Simulation summary

rhombohedral K4NaAt5 [R-3m] by PBEsol → elastic modulus C13 9.75 GPa, elastic modulus C33 16.85 GPa, elastic modulus C44 9.31 GPa, isotropic Poisson ratio (VRH) 0.295, longitudinal acoustic velocity (polycrystalline average) 2.045 km s⁻¹, polycrystalline transverse sound velocity 1.103 km s⁻¹
rhombohedral potassium iridium sulfide KIrS2 [R-3m] by PBEsol → elastic modulus C13 43.37 GPa, elastic modulus C33 84.53 GPa, elastic modulus C44 36.43 GPa, isotropic Poisson ratio (VRH) 0.261, longitudinal acoustic velocity (polycrystalline average) 4.621 km s⁻¹, polycrystalline transverse sound velocity 2.627 km s⁻¹
trigonal intermetallic Co4Ni2Cu [P3m1] by r2SCAN → elastic modulus C13 109.0 GPa, elastic modulus C33 380.0 GPa, elastic modulus C44 68.07 GPa, largest local magnetic moment (spin contribution) 1.986 μB, isotropic Poisson ratio (VRH) 0.307
Cs3RbNa2As2 [P3m1] by PBEsol → elastic modulus C13 8.85 GPa, elastic modulus C33 11.20 GPa, elastic modulus C44 9.65 GPa, isotropic Poisson ratio (VRH) 0.247, longitudinal acoustic velocity (polycrystalline average) 2.437 km s⁻¹, polycrystalline transverse sound velocity 1.412 km s⁻¹
PtNi2Ga [I-4m2] by PBEsol → elastic modulus C13 196.4 GPa, elastic modulus C33 276.2 GPa, elastic modulus C44 91.63 GPa, isotropic Poisson ratio (VRH) 0.360, longitudinal acoustic velocity (polycrystalline average) 4.911 km s⁻¹, polycrystalline transverse sound velocity 2.295 km s⁻¹
hexagonal niobium manganese silicide Nb2Mn3Si [P6_3/mmc] by PBEsol → elastic modulus C13 149.4 GPa, elastic modulus C33 424.0 GPa, elastic modulus C44 103.6 GPa, highest phonon frequency at q = 0 for the cell used in the calculation 445.1 1/cm, largest local magnetic moment (spin contribution) 0.987 μB, isotropic Poisson ratio (VRH) 0.308
MgZr3Co2 [P4/mmm] by PBEsol → elastic modulus C13 68.77 GPa, elastic modulus C33 125.0 GPa, elastic modulus C44 43.13 GPa, largest local magnetic moment (spin contribution) 0.737 μB, isotropic Poisson ratio (VRH) 0.329, longitudinal acoustic velocity (polycrystalline average) 4.747 km s⁻¹
hexagonal intermetallic Co3Ni3Cu [P6_3/m] by PBEsol → elastic modulus C13 130.8 GPa, elastic modulus C33 418.8 GPa, elastic modulus C44 71.70 GPa, largest local magnetic moment (spin contribution) 1.691 μB, isotropic Poisson ratio (VRH) 0.321, longitudinal acoustic velocity (polycrystalline average) 6.078 km s⁻¹
rhombohedral intermetallic V5Co8 [R-3m] by r2SCAN (remark: doubtful) → elastic modulus C13 87.85 GPa, elastic modulus C33 272.3 GPa, elastic modulus C44 74.27 GPa, largest local magnetic moment (spin contribution) 1.829 μB, isotropic Poisson ratio (VRH) 0.272, longitudinal acoustic velocity (polycrystalline average) 6.089 km s⁻¹
tetragonal intermetallic YRh2Sn [I4/mmm] by PBEsol → elastic modulus C13 135.4 GPa, elastic modulus C33 197.1 GPa, elastic modulus C44 68.73 GPa, isotropic Poisson ratio (VRH) 0.339, longitudinal acoustic velocity (polycrystalline average) 4.838 km s⁻¹, polycrystalline transverse sound velocity 2.390 km s⁻¹
tetragonal intermetallic Co2Cu5 [I4/mmm] by PBEsol → elastic modulus C13 157.0 GPa, elastic modulus C33 230.4 GPa, elastic modulus C44 107.5 GPa, largest local magnetic moment (spin contribution) 1.518 μB, isotropic Poisson ratio (VRH) 0.322, longitudinal acoustic velocity (polycrystalline average) 5.470 km s⁻¹
tetragonal Rb2RuCl5Br [I4mm] by PBEsol → elastic modulus C13 10.75 GPa, elastic modulus C33 19.94 GPa, elastic modulus C44 8.87 GPa, largest local magnetic moment (spin contribution) 1.306 μB, isotropic Poisson ratio (VRH) 0.285, longitudinal acoustic velocity (polycrystalline average) 2.549 km s⁻¹
Co2PdNi5 [R3m] by PBEsol → elastic modulus C13 128.2 GPa, elastic modulus C33 413.9 GPa, elastic modulus C44 90.06 GPa, largest local magnetic moment (spin contribution) 1.755 μB, isotropic Poisson ratio (VRH) 0.297, longitudinal acoustic velocity (polycrystalline average) 6.148 km s⁻¹
tetragonal In4GaP4As [I-4m2] by PBEsol → elastic modulus C13 52.44 GPa, elastic modulus C33 97.60 GPa, elastic modulus C44 43.55 GPa, isotropic Poisson ratio (VRH) 0.286, Vickers hardness (empirical model) 5.060 GPa, longitudinal acoustic velocity (polycrystalline average) 4.789 km s⁻¹
hexagonal intermetallic Mg6MnGa2 [P-62m] by PBEsol (remark: not the ground state) → elastic modulus C13 23.03 GPa, elastic modulus C33 79.56 GPa, elastic modulus C44 23.59 GPa, largest local magnetic moment (spin contribution) 3.087 μB, isotropic Poisson ratio (VRH) 0.237, longitudinal acoustic velocity (polycrystalline average) 5.095 km s⁻¹
tetragonal intermetallic RhPdZnAl [P4mm] by PBEsol → elastic modulus C13 160.2 GPa, elastic modulus C33 234.5 GPa, elastic modulus C44 101.7 GPa, isotropic Poisson ratio (VRH) 0.340, longitudinal acoustic velocity (polycrystalline average) 5.446 km s⁻¹, polycrystalline transverse sound velocity 2.682 km s⁻¹
tetragonal intermetallic MnFe4Ni15 [P4/mmm] by PBEsol → elastic modulus C13 175.1 GPa, elastic modulus C33 309.3 GPa, elastic modulus C44 149.7 GPa, largest local magnetic moment (spin contribution) 3.216 μB, isotropic Poisson ratio (VRH) 0.287
Ru2CoNi3 [P3m1] by PBEsol → elastic modulus C13 155.3 GPa, elastic modulus C33 427.0 GPa, elastic modulus C44 89.02 GPa, largest local magnetic moment (spin contribution) 1.500 μB, isotropic Poisson ratio (VRH) 0.313, longitudinal acoustic velocity (polycrystalline average) 6.173 km s⁻¹
rhombohedral intermetallic CaPtZn2 [R3m] by PBEsol → elastic modulus C13 25.78 GPa, elastic modulus C33 78.09 GPa, elastic modulus C44 19.91 GPa, isotropic Poisson ratio (VRH) 0.303, longitudinal acoustic velocity (polycrystalline average) 3.819 km s⁻¹, polycrystalline transverse sound velocity 2.031 km s⁻¹
rhombohedral strontium magnesium bismuth iodide SrMgBiI [R-3m] by rVV10 → elastic modulus C13 13.58 GPa, elastic modulus C33 28.90 GPa, elastic modulus C44 11.49 GPa, isotropic Poisson ratio (VRH) 0.268
RuNi2Cu [P4/mmm] by LDA → elastic modulus C13 219.6 GPa, elastic modulus C33 320.5 GPa, elastic modulus C44 173.1 GPa, isotropic Poisson ratio (VRH) 0.305, longitudinal acoustic velocity (polycrystalline average) 6.309 km s⁻¹, polycrystalline transverse sound velocity 3.344 km s⁻¹
rhombohedral intermetallic Fe7Pt6 [R-3m] by PBEsol → elastic modulus C13 138.1 GPa, elastic modulus C33 433.0 GPa, elastic modulus C44 46.72 GPa, largest local magnetic moment (spin contribution) 2.608 μB, isotropic Poisson ratio (VRH) 0.346, longitudinal acoustic velocity (polycrystalline average) 4.430 km s⁻¹
AgZnPS4 [I-4] by PBEsol → elastic modulus C13 37.23 GPa, elastic modulus C33 60.84 GPa, elastic modulus C44 23.76 GPa, isotropic Poisson ratio (VRH) 0.312, longitudinal acoustic velocity (polycrystalline average) 4.168 km s⁻¹, polycrystalline transverse sound velocity 2.181 km s⁻¹
tetragonal Al5P2Sb3 [I-4m2] by PBEsol → elastic modulus C13 48.48 GPa, elastic modulus C33 93.78 GPa, elastic modulus C44 42.33 GPa, isotropic Poisson ratio (VRH) 0.276, Vickers hardness (empirical model) 5.114 GPa, longitudinal acoustic velocity (polycrystalline average) 5.455 km s⁻¹
hexagonal iron cobalt silicide FeCoSi [P-62m] by PBEsol → elastic modulus C13 185.6 GPa, elastic modulus C33 261.9 GPa, elastic modulus C44 126.0 GPa, largest local magnetic moment (spin contribution) 2.220 μB, isotropic Poisson ratio (VRH) 0.322, longitudinal acoustic velocity (polycrystalline average) 6.750 km s⁻¹
tetragonal intermetallic CaFeSn3 [I4mm] by PBEsol → elastic modulus C13 51.42 GPa, elastic modulus C33 87.95 GPa, elastic modulus C44 12.31 GPa, largest local magnetic moment (spin contribution) 1.232 μB, isotropic Poisson ratio (VRH) 0.370, longitudinal acoustic velocity (polycrystalline average) 3.662 km s⁻¹
rhombohedral intermetallic MgLu2Ni9 [R3m] by r2SCAN → elastic modulus C13 94.14 GPa, elastic modulus C33 280.2 GPa, elastic modulus C44 67.02 GPa, largest local magnetic moment (spin contribution) 0.413 μB, isotropic Poisson ratio (VRH) 0.302, longitudinal acoustic velocity (polycrystalline average) 5.140 km s⁻¹
trigonal SnB2O3F2 [P31m] by rVV10 → elastic modulus C13 21.18 GPa, elastic modulus C33 76.44 GPa, elastic modulus C44 30.43 GPa, isotropic Poisson ratio (VRH) 0.213
trigonal intermetallic Rh2Co3Ni [P3m1] by PBEsol → elastic modulus C13 143.7 GPa, elastic modulus C33 436.2 GPa, elastic modulus C44 96.21 GPa, largest local magnetic moment (spin contribution) 1.784 μB, isotropic Poisson ratio (VRH) 0.296, longitudinal acoustic velocity (polycrystalline average) 6.201 km s⁻¹
rhombohedral cesium potassium hydride Cs4KH5 [R-3m] by PBEsol → elastic modulus C13 6.88 GPa, elastic modulus C33 19.42 GPa, elastic modulus C44 10.30 GPa, isotropic Poisson ratio (VRH) 0.212, longitudinal acoustic velocity (polycrystalline average) 2.524 km s⁻¹, polycrystalline transverse sound velocity 1.526 km s⁻¹
rhombohedral manganese germanide Mn3Ge2 [R-3m] by PBEsol → elastic modulus C13 92.21 GPa, elastic modulus C33 305.9 GPa, elastic modulus C44 70.68 GPa, largest local magnetic moment (spin contribution) 1.060 μB, isotropic Poisson ratio (VRH) 0.323, longitudinal acoustic velocity (polycrystalline average) 5.885 km s⁻¹
Mn2SSe2 [R-3m] by r²SCAN+rVV10 → elastic modulus C13 23.57 GPa, elastic modulus C33 41.97 GPa, elastic modulus C44 12.96 GPa, largest local magnetic moment (spin contribution) 4.020 μB, local orbital moment on the most magnetic species 0.013 μB, isotropic Poisson ratio (VRH) 0.284